Computed values

r²SCAN predicts that an O atom (bonded to 1 Ga and 2 Zn; 3.51 Å from the defect) at an O vacancy holding one H (charge -1; as H on metal; the missing O was bonded to 1 In and 2 Zn; nearest metals Zn at 1.2 Å, In at 1.9 Å, Zn at 2.1 Å, Ga at 3.1 Å and Zn at 3.7 Å) in low-density a-InGaZnO4 (ρ = 5.53 g/cm³) (remark: such values missed their lab check; a learned potential made the glass; metals trap two of the electrons, and in HSE06 such forms are almost never as stable as charge +1; includes a lasting rearrangement of the glass) has a nuclear quadrupole coupling constant C_Q of ¹⁷O of 5.38 MHz and a quadrupolar asymmetry parameter ηQ of 0.44.